## cristobalite-like germanium(IV) selenide (space group I-42d), F dopant on a Se site (FSe)
r2SCAN+rVV10 results
QTAIM charge of the F atom with the defect in the +1 charge state: -0.75 e
QTAIM charge of the F atom with the defect in the -1 charge state: -0.74 e

## F_N substitutional defect in the TiN(001)/m-HfO2(010)/TiN(001) heterostructure, interface 1, electrode-side interfacial plane, coordination 5 Ti, 9.4×10^13 cm^-2
LAK results
remark: one site in one model
fluorine Bader charge: -0.88 e